Calculated properties

Sm2ThS5 (Pnma, No. 62)
functional: r2SCAN meta-GGA
K: 76.6 GPa